DFT results

Crystal & Symmetry & Functional & Remark & net spin moment [μB/atom] \\
\hline
Sr2Au3As & Fmmm & DFT (PBEsol) & - & 0.00 \\
La$_3$Rh$_4$P$_4$ & Immm, No. 71 & r2SCAN meta-GGA & - & 0.00 \\
Ti$_6$C$_5$ & C2/m, No. 12 & r2SCAN meta-GGA & - & 0.00 \\
PrGaTe2 & P21/m & r2SCAN+rVV10 & 4f moments left out & 0.00 \\
MnFeAl$_4$ & P4/mmm, No. 123 & r2SCAN meta-GGA & - & 0.00 \\
Sr$_3$Ir(CN)$_3$ & P6$_3$/m, No. 176 & r2SCAN meta-GGA & - & 0.00 \\
Pb2PtO4 & Pbam & r2SCANh & - & 0.00 \\
ScAlGe & Cmcm, No. 63 & r2SCAN meta-GGA & - & 0.00 \\
W$_3$Al$_8$ & C2/m, No. 12 & r2SCAN meta-GGA & - & 0.00 \\
In$_2$BiAs & P-4m2, No. 115 & r2SCAN+rVV10 & - & 0.00 \\
NaCuSn$_2$ & Cmcm, No. 63 & r2SCAN meta-GGA & - & 0.00 \\
Ti$_2$MnB$_2$ & P4/mbm, No. 127 & r2SCAN meta-GGA & - & 0.00 \\
Bi$_4$Ru$_6$O$_{19}$ & P1, No. 1 & r2SCAN meta-GGA & - & 0.00 \\
Pt$_4$Ag$_7$ & Cm, No. 8 & DFT (PBEsol) & - & 0.00 \\
Sr$_3$ZnIn & Cmcm, No. 63 & r2SCAN meta-GGA & - & 0.00 \\
Ce$_2$Co$_2$Ge$_2$C & C2/m, No. 12 & r2SCAN meta-GGA & - & 0.00 \\